## V_N–S pair near the Al₂O₃/GaN(0001) heterointerface, Ga-face GaN(0001)/Al₂O₃, interface no. 1, 1.5 Å on the GaN side
r2SCAN results
remark: one site in one model; the defect moves or rebonds away from this site; includes a wider rearrangement of the stack; not checked against measurements
binding energy with respect to atomic S (positive = exothermic binding), q = +1 → +1: 4.36 eV
binding energy with respect to free atomic sulfur for a mid-gap Fermi level in GaN (positive means favourable): 4.36 eV
energy gain on capture of a neutral S atom from vacuum (Fermi level at the GaN conduction-band minimum, positive if exothermic): 4.36 eV

## O vacancy with added S near the amorphous La₂O₃/amorphous SiO₂ interface, 1.8 Å into the a-La₂O₃ from interface 1
HSE06 results
remark: one site in one model; the defect moves or rebonds away from this site; a lower structure may be missing; includes a wider rearrangement of the stack; an unsure charge correction; its depth differs with its charge; not checked against measurements
binding energy with respect to atomic S (positive = exothermic binding), q = +2 → +2: 4.05 eV

## O vacancy with added S near the amorphous HfO₂/amorphous InGaZnO₄ interface, 0.0 Å into the a-HfO₂ from interface 1
HSE06 results
remark: one site in one model; includes a wider rearrangement of the stack; a lower structure may be missing; not checked against measurements
binding energy with respect to atomic S (positive = exothermic binding), q = +2 → +2: 2.32 eV
binding energy with respect to atomic S (positive = exothermic binding) at E_F = E_C of amorphous InGaZnO₄: 3.21 eV

## a Si dangling bond (backed by two N and one O) with added S near the interface of SiO2 on Si3N4, 0.7 Å into the amorphous Si3N4 from interface 2
r2SCAN results
remark: one site in one model; the site was built around H, so may be tight; a lower structure may be missing; not checked against measurements
binding energy with respect to atomic S (positive = exothermic binding), q = 0 → 0: 3.36 eV
binding energy with respect to atomic S (positive = exothermic binding), q = -1 → -1: 3.92 eV
dissociation energy for release of a free S atom, E_F at midgap of a-Si₃N₄: 3.92 eV
binding energy with respect to atomic S (positive = exothermic binding) at E_F = E_C of amorphous Si₃N₄: 3.92 eV